[PBEsol] tetragonal LuBaTe₂H (space group No. 123) (remark: without LO-TO splitting): top zone-centre optical mode = 1212 1/cm
[rev-vdW-DF2] rhombohedral PbAs₂S₄ (space group No. 166) (remark: without LO-TO splitting): top zone-centre optical mode = 295 1/cm
[HSE06] RhCu3Al6 (space group P3m1) (remark: without LO-TO splitting): top zone-centre optical mode = 367 1/cm
[SevenNet-l3i5 (machine-learned potential)] trigonal Al₄In₂As₅P (space group No. 156) (remark: without LO-TO splitting): top zone-centre optical mode = 355 1/cm
[PET-OMat-S (machine-learned potential)] KTl2TaSe4 (space group I-42m) (remark: without LO-TO splitting): top zone-centre optical mode = 263 1/cm
[PBEsol] rhombohedral Mn₃ReHf₂ (space group No. 166) (remark: without LO-TO splitting): top zone-centre optical mode = 341 1/cm
[PBEsol] rhombohedral TiMn₂NiO₆ (space group No. 146) (remark: without LO-TO splitting): top zone-centre optical mode = 613 1/cm
[LDA] orthorhombic SnZnSeTe (space group No. 38) (remark: without LO-TO splitting): top zone-centre optical mode = 186 1/cm
[PET-OMAD-S (machine-learned potential)] monoclinic Cd₂AgCu₃Si₂S₈ (space group No. 5) (remark: without LO-TO splitting): top zone-centre optical mode = 516 1/cm
[EAM (force field)] FeCo3Ni2 (space group Cmmm) (remark: without LO-TO splitting): top zone-centre optical mode = 314 1/cm
[PBEsol] trigonal Zr₆O₂N (space group No. 162) (remark: without LO-TO splitting): top zone-centre optical mode = 488 1/cm
[rVV10] C10H10Cl4N2Pt (space group C2/m) (remark: without LO-TO splitting): top zone-centre optical mode = 3151 1/cm